Computed values

Calculations on a bilayer of GaSe-type Ga2SSe (S-Ga-Ga-Se from the bottom) on HfS2 with its upper layer shifted 1/6 of the cell's long diagonal from AbC CbbC stacking (planes lettered upward from the bottom, anions in caps, common lattice by strain, AbC AccA at slide fraction 1/3) with r2SCAN+rVV10 (remark: not checked against measurements) yield an energy relative to AbC AccA stacking of 43.23 meV per unit cell, an interlayer spacing between the facing atomic planes of 3.443 Å and an electrostatic potential step (vacuum above minus below) of 286.3 mV.